First-principles data

compound & symmetry & functional & conduction-band effective mass [m_0] \\
\hline
RbPbSmBr$_6$ & P-31c, trigonal & r2SCAN+rVV10 & 10.00 \\
CsKH$_4$ & P1, triclinic & DFT-r2SCAN & 0.84 \\
C$_{17}$H$_{15}$FO$_3$S & P-1, triclinic & r2SCAN+rVV10 & 17.00 \\
Ni(C$_2$H$_8$N$_2$)(C$_2$O$_4$) & C2/m, monoclinic & r2SCAN+rVV10 & 1.90 \\
LiMn$_2$SbO$_6$ & R3, rhombohedral & r2SCAN+U & 2.20 \\
InGaI2 & R-3m & r2SCAN+rVV10 & 0.29 \\
AlCrO$_2$Cl$_2$ & Pmm2, orthorhombic & r2SCAN+U+rVV10 & 3.40 \\
InAlS$_2$ & C2/c, monoclinic & r2SCAN+rVV10 & 0.19 \\